formula  symmetry  system  method  result
lithium borocarbide (LiBC)  P-6m2  -  HSE06  density of states within about 0.2 eV of the Fermi level 0.032 states/eV per atom
Ta2Mn  P2_1/m  -  MS-B86bl  density of states within about 0.2 eV of the Fermi level 0.820 states/eV per atom
V6IrNi  Pm-3  -  r2SCAN  density of states within about 0.2 eV of the Fermi level 0.960 states/eV per atom
A15 Nb3Si  -  under biaxial strain of +3% in the (001) plane  HSE06  density of states within about 0.2 eV of the Fermi level 0.858 states/eV per atom
AuCu4In  F-43m  -  r2SCAN+SOC  density of states within about 0.2 eV of the Fermi level 0.379 states/eV per atom
TiMo2CN2  I4mm  -  r2SCAN  density of states within about 0.2 eV of the Fermi level 0.347 states/eV per atom; Drude plasma energy (mean over directions) 4.865 eV; Drude plasma energy (in the basal plane) 5.824 eV; Drude plasma energy (along c) 1.778 eV; resistivity times mean free path, ρλ (mean over directions) 11.54 10⁻¹⁶ Ω m²; resistivity times mean free path, ρλ (in the basal plane) 8.148 10⁻¹⁶ Ω m²
Cd2Al  Cmmm  in the unit cell of Zn2Al  HISS  density of states within about 0.2 eV of the Fermi level 0.239 states/eV per atom
HfTiCoNi  Amm2  -  LDA  density of states within about 0.2 eV of the Fermi level 0.857 states/eV per atom; mean Fermi velocity 2.567 10⁵ m/s
Sc2RuPd  P4/mmm  -  PBEsol  density of states within about 0.2 eV of the Fermi level 0.307 states/eV per atom; mean Fermi velocity 4.955 10⁵ m/s; shear modulus (Hill average) 62.64 GPa; Young's modulus (Hill average) 163.8 GPa; elastic constant C11 245.7 GPa; elastic constant C12 92.45 GPa
Pt6SiGe3  C2/m  +0.8% strain applied along the [100] axis  PBEsol  density of states within about 0.2 eV of the Fermi level 0.375 states/eV per atom; energy relative to the unstrained cell 0.457 meV/atom; uniaxial stress, positive in tension 1.095 GPa
Mo2H  C2/m  in the unit cell of V2H  PBEsol  density of states within about 0.2 eV of the Fermi level 0.674 states/eV per atom; mean Fermi velocity 5.381 10⁵ m/s; Drude plasma energy (mean over directions) 8.273 eV; resistivity times mean free path, ρλ (mean over directions) 4.611 10⁻¹⁶ Ω m²
TaVCN  P-3m1  -  LDA  density of states within about 0.2 eV of the Fermi level 0.626 states/eV per atom